Computed values

* loss of one N atom from adsorbed N$_{2}$O to the Mo(110) surface, leaving NO* and N*, at a CH$_{2}$CHCH$_{2}$ precoverage of 2.7 per nm², surface cell area 1.12 nm²: optB88-vdW//rev-vdW-DF2 (remark: the same calculation in rev-vdW-DF2 missed its lab check on clean surfaces' barriers) reverse activation barrier from the separately adsorbed products 2.34 eV, energy of the transition state relative to the gas-phase reactant -2.72 eV
* the reaction Ru(Me-amd)2(CO)2* → Ru(Me-amd)(CO)2* + Me-amd* on Ru(10-15) precovered with 17.7 Si per nm², 1.69 nm² cell, Me-amd: N,N'-dimethylacetamidinate: optB88-vdW//rev-vdW-DF2 (remark: the same calculation in rev-vdW-DF2 missed its lab check on clean surfaces' barriers; the surface itself rearranges; the layer rearranges into a lower form than its reference; the layer is metastable; DFT didn't follow the whole path) reverse activation barrier from the separately adsorbed products 2.98 eV